Calculated properties

- ZnInGaO4 in R3m, Sb on Zn's site, ordered model, charge +3, no free-carrier scattering, 1e20 defects/cm³: HSE06 (partly with r²SCAN force constants) + T-matrix and Boltzmann transport (remark: the same calculation in r2SCAN missed its lab check on dopants that give free carriers; the real, disordered material conducts heat much less well) average mass-only phonon-defect scattering rate at 1.5 THz 0.52 ns⁻¹